First-principles data

According to HSE06 hybrid DFT, HfZrCrMo3 (R3m) has a volume of 17.1 Å³ per atom.